Zr5Mn4Rh (P4/mmm) was studied in r2SCAN meta-GGA, where its shear modulus equals 32.9 GPa, its E equals 88.2 GPa, its Poisson's coefficient ν equals 0.34, its volumetric mass density equals 6.93 g/cm^3, its bulk modulus of elasticity equals 90.6 GPa and its A^U equals 0.91.
Within r2SCAN+rVV10, C2I2O2Re (No. 148) is found to have a shear modulus of 5.9 GPa, an E of 14.8 GPa, a Poisson's coefficient ν of 0.26, a volumetric mass density of 4.96 g/cm^3, a bulk modulus of elasticity of 9.9 GPa and an A^U of 1.0.